First-principles data

| compound | system | method | remark | E_act vs. separately adsorbed reactants [eV] |
|---|---|---|---|---|
| H transfer from CH3OH* to hfac* to form Hhfac* and CH3O* on the Rh(100) surface | Hhfac: hexafluoroacetylacetone (enol), hfac: hexafluoroacetylacetonate | rev-vdW-DF2 | this method missed its lab check; a lower minimum lies just before the saddle; the top lies below the separated reactants or products | -0.07 |
| Ni(tmeda)Cl2* + Al(C2H5)3* -> Ni(tmeda)Cl* + Al(C2H5)3Cl* on the Al-terminated (100) surface of NiAl | tmeda: tetramethylethylenediamine | optB88-vdW//rev-vdW-DF2 | the same calculation in rev-vdW-DF2 missed its lab check; the barrier may be far too high, as the path may not begin at the reactant's lowest pose | 0.64 |
| the reaction CCHCH2CHCCH2CH2CO* + O* → CCHCH2CHCCHCH2CO* + OH* on Pt(111) | - | rev-vdW-DF2 | this method missed its lab check | 1.49 |
| reaction MoCp(CO)2(NO)* + O* → MoCp(CO)(NO)* + CO2* on Mo(110) precovered with 11.4 O per nm² | 1.75 nm² cell | RPBE//rev-vdW-DF2 | the layer rearranges into a higher form than its reference, and a lower one may exist; the layer rearranges into a lower form than its reference; the layer has a lower arrangement that the search missed | 1.60 |
| the reaction Ni(tmeda)Cl* + Al(CH3)2Cl2* → Ni(tmeda)(CH3)Cl* + Al(CH3)Cl2* on Al-terminated Ni2Al3(10-11) | tmeda: tetramethylethylenediamine | optB88-vdW//rev-vdW-DF2 | the same calculation in rev-vdW-DF2 missed its lab check; the barrier may be far too high, as the path may not begin at the reactant's lowest pose; further bonds break past the saddle | 1.68 |
| elementary step CH3C(CH3)O* + O* → CH3C(CH2)O* + OH* on W(110) | - | RPBE//rev-vdW-DF2 | - | 1.41 |
| Ir(acac)2* + H* → Ir(acac)* + Hacac* on Ir(211) | Hacac: acetylacetone (enol), acac: acetylacetonate | rev-vdW-DF2 | this method missed its lab check; the saddle is only one stage's, and another may be higher; the barrier may be far too high, as the path may not begin at the reactant's lowest pose; DFT didn't follow the whole path | 1.58 |
| reaction MoBr* + H* → Mo* + HBr* on Mo/Si-terminated tetragonal MoSi2(110) | - | RPBE//rev-vdW-DF2 | a lower path, on which other bonds change too, may exist | 2.26 |
| reaction ZrHF3(a) + H(a) → ZrF3(a) + H2(a) on Al-terminated (110) D0₂₃-ZrAl3 | - | RPBE//rev-vdW-DF2 | the saddle is mainly another motion than the bond's breaking | 1.17 |
| the reaction Si2H6* + F* → SiH3SiH2* + HF* on Ru(0001) precovered with 11.8 F per nm² | 1.02 nm² cell | r2SCAN+rVV10//rev-vdW-DF2 | the same calculation in rev-vdW-DF2 missed its lab check on clean surfaces' barriers; it may split as it lands; only an estimate, as no saddle converged | 0.16 |
| elementary step NiCl2* + Si* → NiCl* + SiCl* on Ni(111) | - | optB88-vdW//rev-vdW-DF2 | the same calculation in rev-vdW-DF2 missed its lab check; the saddle is only one stage's, and another may be higher; a lower minimum lies just before the saddle; DFT didn't follow the whole path | 0.20 |
| reaction CoCp(CO)2* + O* → Co(CO)2* + cyclo[CH(O)CHCHCHCH]* on Co(0001) | - | r2SCAN+rVV10//rev-vdW-DF2 | the same calculation in rev-vdW-DF2 missed its lab check; its magnetic state may differ from rev-vdW-DF2's; the path may rise further; a lower path, on which other bonds change too, may exist; only an estimate, as no saddle converged | 2.74 |
| Al(CH3)2Cl* + CuCl* → Al(CH3)2Cl2* + Cu* step on the (101) facet of θ-phase CuAl2 with Al/Cu termination | - | r2SCAN+rVV10//rev-vdW-DF2 | the same calculation in rev-vdW-DF2 missed its lab check; the surface itself rearranges; the path's real top is probably higher; only an estimate, as no saddle converged | 0.55 |
| reaction ZrCp2Cl2* + SiH3* → ZrCp2Cl* + SiH3Cl* on Si-terminated ZrSi2(021) (axes c < a < b) | - | optB88-vdW//rev-vdW-DF2 | the same calculation in rev-vdW-DF2 missed its lab check; the barrier may be far too high, as the path may not begin at the reactant's lowest pose | 1.62 |
| the reaction HfCp2NCl* + H* → HfCp2N* + HCl* on Hf/N-terminated HfN(100) | - | optB88-vdW//rev-vdW-DF2 | the same calculation in rev-vdW-DF2 missed its lab check; a much lower path may exist; only an estimate, as no saddle converged; a reactant or product has no intact minimum | 3.60 |
| surface step SiH4* + Cl* → SiH3* + HCl* on Si-terminated tetragonal WSi2(112) with 8.0 Cl per nm² already adsorbed | 1.24 nm² cell | optB88-vdW//rev-vdW-DF2 | the same calculation in rev-vdW-DF2 missed its lab check on clean surfaces' barriers; the surface itself rearranges; the layer rearranges into a lower form than its reference; the layer has a lower arrangement that the search missed; the barrier may be too high, as the path starts above the reactants' lowest state; the layer rearranges into a higher form than its reference, and a lower one may exist; may include a further rebuilding of the surface | 2.26 |